## Ga5P2As2Sb in C2, monoclinic, Si_Ga (next to 2 As and 2 P), 1 out of 15
HSE06 results
calculated largest energy gap near the Fermi level: 1.508 eV
calculated ε(lowest unoccupied) − ε(highest occupied): 0.000 eV

## Ga2Al3 in R-3m, Pb substituting for Al (next to 6 Al and 6 Ga), 1 in 21
r²SCAN results
lattice constant a: 2.925 Å
c lattice constant: 34.41 Å
doped-site bond distance d_avg, averaged over the 12 nearest neighbours: 3.034 Å
relative change in volume per atom: 3.790 %

## Ta3Mo3S5NSe6, sheet, far pair
r2SCAN+SOC results
remark: doubtful
electron work function: 6.0 eV

## Ge8S3Te5 in Cm, neutral Li interstitial, 32-atom cell, from the pure elements
HSE06 results
remark: doubtful: it includes the strain energy of another functional's geometry
E_f: -0.1 eV

## chalcopyrite cadmium germanium arsenide, Ru_Cd, 1 out of 10
PET-OMat-S (machine-learned potential) results
ΔE_sub: 1.3 eV

## YNiP in P63/mmc, neutral C interstitial, 36-atom cell, from the pure elements
AM05 results
remark: doubtful: it includes the strain energy of another functional's geometry
E_f: 1.6 eV

## Cd2SSe(11-20) surface in P3m1, trigonal, 8.4 Å thick layer
HSE06@PBE results
calculated E_g: 2.5 eV

## WMoGe2Si2(010) surface in Amm2, orthorhombic, 9.2 Å thick layer
GGA-PBEsol results
remark: doubtful
density of states N(E) averaged over approximately E_F ± 0.2 eV: 0.482 states/eV per atom

## disodium hexafluorozirconate in P-31m, trigonal, Ar_i^{0}, 27-site supercell
HSE06 results
calculated largest energy gap near the Fermi level: 8.754 eV
calculated ε(lowest unoccupied) − ε(highest occupied): 8.754 eV

## MgSnP in P4/nmm, (100) surface, 17.5 Å film
r²SCAN results
surface formation energy: 0.5 J/m^2

## HfTiV2O8 in Pm
r²SCAN results
formation energy: -3.0 eV/atom

## PbCdSe2(10-10) surface in P63mc, hexagonal, 3.7 Å thick layer
rev-vdW-DF2 results
calculated E_g: 1.2 eV

## CoPdAu2Sn4(010) surface in C2/m, monoclinic, 6.2 Å thick layer
GGA-PBEsol results
density of states N(E) averaged over approximately E_F ± 0.2 eV: 0.547 states/eV per atom

## NbAsO5 in P4/n, Zr substituting for Nb, 1 in 4
TASK results
net μ_spin per cell: 0.998 Bohr magnetons
largest local magnetic moment (spin contribution): 0.586 Bohr magnetons

## aluminium chloride in R-3, rhombohedral, 2D sheet, 4-layer
r2SCAN+rVV10 results
remark: doubtful
orientationally averaged effective hole mass (harmonic average): 2.038 m_e

## La2Sb(001) surface in Pnma, orthorhombic, 15.7 Å thick layer
HSE12 results
electron work function: 2.6 eV

## Y2Pt3CuGa4 in C222, Sc substituting for Y, 1 in 6
r²SCAN results
density of states N(E) averaged over approximately E_F ± 0.4 eV: 0.500 states/eV per atom

## Na4NiPtSe4 in Cm, monoclinic
r²SCAN results
compression modulus: 38 GPa

## La3Pt2Si4 in C2/m, monoclinic, Pt_Si^{0} (next to 2 Pt and 1 Si), supercell size: 27 atoms, reference: pure elements
GGA-PBEsol results
E_f: 0.4 eV

## In5Ga3N8 in Pm, monoclinic, Va_In^{0} (site 2 of 5), 32-site supercell
r2SCAN+D3(BJ)-ATM results
net μ_spin per cell: 3 Bohr magnetons
largest local magnetic moment (spin contribution): 0.683 Bohr magnetons

## TiBi2, (101)-oriented slab, ca. 9 Å thick, outermost bismuth exchanged for lead
r²SCAN results
density of states N(E) averaged over approximately E_F ± 0.2 eV: 0.709 states/eV per atom

## BaCu3O4 in Cmmm, orthorhombic, Sn_Cu (site 2 of 2), 1 out of 12
HSE06 results
remark: doubtful
calculated largest energy gap near the Fermi level: 2.134 eV
calculated ε(lowest unoccupied) − ε(highest occupied): 2.134 eV
net μ_spin per cell: 3 Bohr magnetons
largest local magnetic moment (spin contribution): 0.657 Bohr magnetons

## YScCu2Te4 in P2/m, monoclinic
r²SCAN results
lattice constant a: 6.878 Å
unit-cell parameter b: 4.271 Å
c lattice constant: 7.453 Å

## PbHg4Se5 in Imm2, orthorhombic
HISS results
calculated minimum direct band gap: 1.469 eV
orientationally averaged effective hole mass (harmonic average): 1.372 m_e